We ran DFT (r2SCAN) on oxygen interstitial (O_i) in a-InGaZnO4 quenched at a rate of 270 K/ps (at a site where it rests at charge 0 as a peroxide ion, with O bonded to Ga at 1.84 Å, Zn at 2.01 Å, and O bonded to In at 2.13 Å) (remark: a learned potential made the glass; not checked against measurements, and a related check on crystals missed; the RPA puts such levels lower in energy; one site in one model) and found that its transition level (0/-2) below Ec is 0.83 eV.